Ba₃PbRhO₆ in R3̄c; DFT (r2SCAN); heat of formation: -2.1 eV atom⁻¹
K₃PrDy₂S₆ in C2/m; r²SCAN+rVV10; cell volume per atom: 26 Å^3/atom
Mg₂In₂Bi in P1̄; r²SCAN+rVV10 (remark: metallic, and in good metals electrons carry most of the heat); B/G: 5.30; speed of longitudinal sound waves: 2.95 km/s; vt: 1.15 km/s; mean sound velocity vm: 1.30 km/s; Debye temp.: 132 K; minimum lattice thermal conductivity κ_min: 0.34 W/m-K
Y₃RuPt₂ in Cmmm; DFT (r2SCAN); hyperbolic window width: 0.00 eV; absorptive part ε2 of the interband dielectric function averaged from 800 to 2500 nm: 38
Sc₂CrAuC in P4/mmm; DFT (r2SCAN); imaginary part of the interband dielectric function at 3 eV: 10; imaginary part of the interband dielectric function at 5 eV: 9.1
K₂PdICl₃ in Amm2; r²SCAN+rVV10; Pd–Cl nearest-neighbor distance: 2.32 Å; Pd–I nearest-neighbor distance: 2.59 Å; K–Cl nearest-neighbor distance: 3.16 Å
LiTl₃Te₂S₆ in C2/m; DFT (r2SCAN); Te–S nearest-neighbor distance: 2.65 Å; Li–S nearest-neighbor distance: 2.67 Å; Tl–S nearest-neighbor distance: 3.14 Å
CaRhSiN in P4/nmm; DFT (r2SCAN) (remark: metallic, and in good metals electrons carry most of the heat); electronic contribution to the thermal conductivity at 300 K (Wiedemann–Franz law): 17 W/m-K; B/G: 2.06; speed of longitudinal sound waves: 6.57 km/s; vt: 3.56 km/s; mean sound velocity vm: 3.98 km/s; Debye temp.: 474 K; minimum lattice thermal conductivity κ_min: 1.2 W/m-K
Pd₄Au₄Bi in I4/mmm; DFT (r2SCAN); CIE L*: 82; CIELAB a* (+ red, − green): 2; CIE 1976 b* coordinate: 3; CIELAB chroma C*: 4
PdTe₂O₅ in C2/c; r²SCAN+rVV10; mh* (∥ c): 1.9 m₀; hole effective mass along the b axis: 3.9 m₀
Ni₄PdAu in F4̄3m; DFT (r2SCAN); average Bader charge of Ni: 0.10 e; average Bader charge of Pd: -0.10 e; average Bader charge of Au: -0.32 e
ScPd₆In₅ in Cmmm; DFT (r2SCAN); imaginary part of the interband dielectric function at 3 eV: 9.2; imaginary part of the interband dielectric function at 5 eV: 7.6
NaPuW₂O₈ in I4̄; r²SCAN+U; cell volume per atom: 13 Å^3/atom
Sr4CdTl3 in I4/mmm; DFT (r2SCAN); real part of the dielectric constant at a wavelength of 633 nm: -8.9; imaginary part of the dielectric function at 633 nm: 7.5
6R-calcium digermanide; DFT (r2SCAN); real part of the dielectric constant at a wavelength of 633 nm: 20; imaginary part of the dielectric function at 633 nm: 13
NaSbBr₂Cl₄ in P4₂/m; r²SCAN+rVV10 shifted to the HSE06 gap; n(E ⊥ c) at 589 nm: 1.98; index of refraction for c-polarized light (589 nm): 1.97
Y₃Rh₈Sb₄ in Fm3̄m; DFT (r2SCAN); DOS at EF with SOC: 0.59 per eV per atom
C12H19BiCl2N2 in P-1; r²SCAN+rVV10; electron band mass: 4.20 m₀
V3NiPt4 in Pmmm; DFT (r2SCAN); DOS at EF with SOC: 0.81 per eV per atom; cohesive energy including spin-orbit coupling: 5.41 eV atom⁻¹
MgZrAs in P4/nmm; DFT (r2SCAN); average Bader charge of Mg: 1.44 e; average Bader charge of Zr: 0.62 e; average Bader charge of As: -2.05 e
BaCaCuSi₃ in Fmmm; DFT (r2SCAN); average QTAIM atomic volume of Ba: 25.8 Å^3; average QTAIM atomic volume of Ca: 15.3 Å^3; average QTAIM atomic volume of Cu: 19.8 Å^3; average QTAIM atomic volume of Si: 25.6 Å^3
Sr2ScPd4Sb3 in P-4m2; DFT (r2SCAN); imaginary part of the interband dielectric function at 3 eV: 9.8; imaginary part of the interband dielectric function at 5 eV: 6.7
C₁₆H₁₈O₂ in C2/c; r²SCAN+rVV10; hole band mass in a direction inclined at 29° to [001]: 8.8 m₀; hole effective mass along the b axis: 9.0 m₀; effective hole mass 16° away from the [101] direction: 34 m₀
Ca₂PdCu₄Ga₃ in P4̄m2; DFT (r2SCAN); EFG tensor eigenvalue Vzz for Ca: 0.56 ×10²¹ V/m²; η of the EFG at Ca: 0.08; magnitude of the Ca quadrupole coupling constant: 0.549 MHz; maximum calcium nuclear quadrupole resonance (NQR) frequency: 0.118 MHz